Q: What does rev-vdW-DF2 give for SiH2Cl on Si-terminated tetragonal WSi2(112) with 16.9 preadsorbed F atoms per nm² (cell cross-section 1.24 nm^2) (remark: the surface itself rearranges; the layer rearranges into a lower form than its reference; the layer has a lower arrangement that the search missed; may include a further rebuilding of the surface)?
A: The net Bader charge on the adsorbate is 0.35 e, the work function change on adsorption is -0.54 eV and the highest harmonic wavenumber of the adsorbate is 2208 cm-1.